Formula & Space group & Case & Theory & Volume [A^3/atom] \\
\hline
Hf1 S3 Sr1 & Cmcm & - & PBEsol & 22.9 \\
zinc-blende BeTe & - & -1.2% strain applied along the [110] axis & PET-MAD-S 1.6 (machine-learned potential) & 22.5 \\